Q: What does PET-OMat-S (machine-learned potential) give for Ce2NOCl (space group P3m1) (ordered P3m1 structure with 50% unlike-atom pairs)?
A: The energy per atom referenced to the P3m1-ordered phase with 100% unlike pairs is 2.254 meV per atom.